[rev-vdW-DF2] C_S defect in a free-standing 2H-MoS2 monolayer (remark: not checked against measurements): formation energy when neutral (from graphite and α-S) = 3.74 eV
[r2SCAN+rVV10] single Bi atom adsorbed on a suspended h-BN monolayer (remark: not checked against measurements): E^f[X^0] with μ_Bi fixed at bulk elemental Bi = 2.36 eV
[HSE] Ni_W defect in a free-standing 2H-WSe2 monolayer (remark: a hybrid suits the metal reservoir poorly; a lower bound, as the guest's own compounds aren't counted; not checked against measurements): neutral dopant formation energy in W-rich conditions with fcc Ni as the dopant reference = 3.68 eV, neutral dopant formation energy in Se-rich conditions with fcc Ni as the dopant reference = 1.73 eV
[rev-vdW-DF2] Cu on Mo's site in free-standing monolayer 2H-MoSe2 (remark: a lower bound, as the guest's own compounds aren't counted; not checked against measurements): neutral dopant formation energy in Mo-rich conditions with fcc Cu as the dopant reference = 4.94 eV, neutral dopant formation energy in Se-rich conditions with fcc Cu as the dopant reference = 3.09 eV
[HSE] single aluminum atom adsorbed on a suspended GaSe monolayer (remark: not checked against measurements): zero-charge defect formation energy, bulk fcc aluminum reservoir = 2.77 eV
[HSE] O2 occupying one S site in an unsupported 1T-phase PtS2 monolayer (remark: a hybrid suits the metal reservoir poorly; not checked against measurements): formation energy for q = 0, chemical potentials from O2 gas and α-S = -0.30 eV
[r2SCAN+rVV10] niobium atom replacing titanium in a free-standing TiS3 monolayer (remark: not checked against measurements): formation energy when neutral (from bcc Nb and hcp Ti) = 0.73 eV
[rev-vdW-DF2] arsenic atom replacing sulfur in a free-standing GaS monolayer (remark: not checked against measurements): charge-neutral formation energy, solid As and α-S references = 2.08 eV
[HSE] Cl_S in freestanding 1L WS2 (2H phase, biaxial strain ε = −2%) (remark: a lower bound, as the guest's own compounds aren't counted; not checked against measurements): formation energy at q = 0 under tungsten-rich conditions with Cl2 gas as the chlorine source = 0.50 eV, formation energy at q = 0 under sulfur-rich conditions with Cl2 gas as the chlorine source = 1.85 eV
[HSE] substitutional W on the Pt site in freestanding 1T-PtSe2 monolayer (remark: a hybrid suits the metal reservoir poorly; not checked against measurements): formation energy when neutral (from bcc W and fcc Pt) = 1.47 eV
[HSE] substitutional As on the S site in freestanding 1T-SnS2 monolayer (remark: not checked against measurements): charge-neutral formation energy, solid As and α-S references = 2.24 eV
[r2SCAN+rVV10] extra O atom on the Se side of free-standing Janus monolayer MoSSe in the 2H phase (remark: not checked against measurements): formation enthalpy of the neutral defect with respect to O2(g) = 0.33 eV
[r2SCAN+rVV10] substitutional O on the S site in freestanding 1T-HfS2 monolayer (remark: not checked against measurements): formation energy for q = 0, chemical potentials from O2 gas and α-S = -2.54 eV
[rev-vdW-DF2] tin atom replacing selenium in a free-standing InSe monolayer (remark: not checked against measurements): formation energy when neutral (from α-Sn and solid Se) = 2.41 eV
[rev-vdW-DF2] substitutional Cl on the Se site in freestanding 1T-ZrSe2 monolayer (remark: depends on the cell's size; not checked against measurements): formation energy of the neutral defect relative to gas-phase Cl2 and solid Se = -1.00 eV
[r2SCAN+rVV10] Se at the W site of a free-standing 2H-phase Janus WSSe monolayer (remark: not checked against measurements): formation energy when neutral (from solid Se and bcc W) = 5.67 eV
[rev-vdW-DF2] Cr on Mo's site in free-standing monolayer 2H-MoTe2 (remark: its spin or shape changed in this method; not checked against measurements): E_form (neutral) relative to body-centered cubic Cr and Mo = 0.65 eV
[r2SCAN+rVV10] Sb adatom defect on a suspended 1T-HfSe2 monolayer (remark: not checked against measurements): E^f[X^0] with μ_Sb fixed at bulk elemental Sb = 2.26 eV
[HSE] substitutional Cr on the Zr site in freestanding 1T-ZrS2 monolayer (remark: depends on the cell's size; a hybrid suits the metal reservoir poorly; a lower bound, as the guest's own compounds aren't counted; not checked against measurements): formation energy of the neutral defect, Zr-rich, relative to body-centred cubic Cr = 4.11 eV, formation energy of the neutral defect, S-rich, relative to body-centred cubic Cr = -1.18 eV